Computed values

Mn2FeOF5 (space group P-421m, tetragonal) / r2SCAN+U / theoretical density 4.15 g/cm^3
PCl5 (space group Cmm2, orthorhombic) / r2SCAN+D4 / theoretical density 2.01 g/cm^3 [measured: PCl5 (P4/n): density = 2.11 g/cm³ (293 K)]
RhPb3 (space group I-42m, tetragonal) / DFT (LDA) / theoretical density 13.00 g/cm^3 / density of states at the Fermi level 0.65 per eV per atom
HfFeGe (space group P-62m) / DFT (r2SCAN) / theoretical density 10.90 g/cm^3 / atomization energy per atom 5.51 eV per atom / density of states at the Fermi level 0.35 per eV per atom
K2NaRuO4 (space group P2/c) / DFT (r2SCAN) / theoretical density 4.01 g/cm^3 / atomization energy per atom 4.07 eV per atom
La6NiAl2 (space group Immm, orthorhombic) / DFT (r2SCAN) / theoretical density 5.71 g/cm^3 / ΔE vs. competing phases 65 meV/atom / atomization energy per atom 4.17 eV per atom / density of states at the Fermi level 0.95 per eV per atom
orthorhombic BiSbSe3 / r2SCAN+D4 / theoretical density 6.67 g/cm^3 / ΔE vs. competing phases 6 meV/atom
Eu2AgAuSb2 (space group P-6m2, hexagonal) / DFT (r2SCAN) / theoretical density 8.73 g/cm^3 / ΔE vs. competing phases 2 meV/atom / atomization energy per atom 3.55 eV per atom / density of states at the Fermi level 0.11 per eV per atom
Lu3HgN (space group Pm-3m, cubic) / DFT (r2SCAN) / theoretical density 12.31 g/cm^3 / atomization energy per atom 4.75 eV per atom / density of states at the Fermi level 0.09 per eV per atom
PaSiAs (space group I4/mmm, tetragonal) / r2SCAN+rVV10 / theoretical density 8.86 g/cm^3 / ΔE vs. competing phases 20 meV/atom / atomization energy per atom 5.72 eV per atom / density of states at the Fermi level 0.53 per eV per atom
Rb4BaAs2 (space group Pnma) / r2SCAN+rVV10 / theoretical density 3.76 g/cm^3 / ΔE vs. competing phases 13 meV/atom / atomization energy per atom 2.32 eV per atom
C2H4OBr2 (space group P21212) / r2SCAN+D4 / theoretical density 2.56 g/cm^3 / ΔE vs. competing phases 236 meV/atom
NbCrSi (space group P-62m, hexagonal), spin polarization neglected / DFT (r2SCAN) / theoretical density 6.90 g/cm^3 / atomization energy per atom 5.31 eV per atom / density of states at the Fermi level 0.535 per eV per atom [measured: NbCrSi (Fe2P type, P-62m): density = 6.6 g/cm³ (direct density measurement)]
YCoGa5 (space group P4/mmm, tetragonal) / DFT (r2SCAN) / theoretical density 6.96 g/cm^3 / ΔE vs. competing phases -1 meV/atom / atomization energy per atom 3.74 eV per atom / density of states at the Fermi level 0.26 per eV per atom
InThNSe2 (space group P21/m, monoclinic) / DFT (r2SCAN) / theoretical density 7.47 g/cm^3 / atomization energy per atom 5.08 eV per atom
(C12H8Cl)Cl (space group P-1) / r2SCAN+D4 / theoretical density 1.58 g/cm^3 / ΔE vs. competing phases 249 meV/atom